Calculated properties

Compound, Method, Remark, Hopping diffusion barrier E_hop along the lowest-barrier direction [eV]
"Cu adatom on Cu(111), 1.5% biaxial tension", RPBE, not checked against measurements, 0.057